[r²SCAN] Sc₂RhPdAl₄ (Amm2): interband contribution to ε2 at 0.5 eV = 54, interband contribution to ε2 at 0.75 eV = 35, interband contribution to ε2 at 1 eV = 28, interband contribution to ε2 at 1.25 eV = 26, interband contribution to ε2 at 1.5 eV = 24, interband contribution to ε2 at 2 eV = 15
[r²SCAN] Ba6Ga2O (P21/c): plasma frequency ωp = 1.60 eV, root mean square (RMS) electron velocity on the Fermi surface = 2.24 ×10⁵ m/s, ρ0λ product = 45.6 ×10⁻¹⁶ Ω m², smallest principal plasma frequency = 1.45 eV, largest intraband plasma frequency = 1.82 eV, ρλ product along the best axis = 38.2 ×10⁻¹⁶ Ω m²
[r²SCAN] K₃SrF₇ (Cm): CBM effective mass = 27.00 m0
[r²SCAN] ScNbAs (Pnma): Re εr at 633 nm wavelength = 5.5, optical dielectric constant (imaginary part, 633 nm) = 23
[r²SCAN] BaCu(SeO₃)₂ (C2/c): 44 component of the elastic stiffness tensor in Voigt notation = 33.9 GPa, 55 component of the elastic stiffness tensor in Voigt notation = 16.9 GPa, 66 component of the elastic stiffness tensor in Voigt notation = 12.2 GPa, 15 component of the elastic stiffness tensor in Voigt notation = -9.0 GPa, 25 component of the elastic stiffness tensor in Voigt notation = -12.0 GPa, 35 component of the elastic stiffness tensor in Voigt notation = -15.9 GPa
[r2SCAN+rVV10] Ba₂AgTe₄ (P-4m2): CIELAB lightness = 56, a* = 42, CIELAB b* (+ yellow, − blue) = 13, CIELAB chroma C* = 44
[r2SCAN+U] CaFeO₂Cl (C2/m): elastic shear modulus = 29.1 GPa, elastic modulus = 77.1 GPa, Poisson's ratio (μ) = 0.32, ρ = 3.33 g cm⁻³, bulk modulus of elasticity = 69.3 GPa, universal anisotropy index (5G_V/GR + KV/KR − 6) = 1.0
[r2SCAN+rVV10] CaAg2Bi2 (Cmcm): interband contribution to ε2 at 3 eV = 14, interband contribution to ε2 at 5 eV = 4.8
[r²SCAN] Sr₂Ni₂Ag (Immm): Re εr at 633 nm wavelength = -1.4, optical dielectric constant (imaginary part, 633 nm) = 16
[r²SCAN] WCo2Ir (Cmcm): DOS at the Fermi level (SOC included) = 0.48 per eV per atom, cohesive energy including spin-orbit coupling = 5.91 eV/atom
[HSE06] Zn₃V₂TeO₁₀ (P2₁/c): calculated Eg^dir = 4.27 eV, calculated band gap with SOC = 4.26 eV, calculated direct band gap with SOC = 4.26 eV; vs expt.: Zn3V2TeO10 (phase not stated): band gap 2.96 eV (monoclinic)
[HSE06] BaRh(SO4)2 (P-1): calculated bandgap = 3.54 eV